ordered Mg0.75Zn0.25O [Pm-3m, No. 221], -4.5% strain applied along the [111] axis by rigid-ion Morse (force field) → energy relative to the unstrained cell 15.89 meV/atom, uniaxial stress, positive in tension -11.62 GPa
27R-SiC [R3m, No. 160], +2% strain applied along the [0001] axis by GGA-PBEsol → energy relative to the unstrained cell 6.708 meV/atom, uniaxial stress, positive in tension 10.29 GPa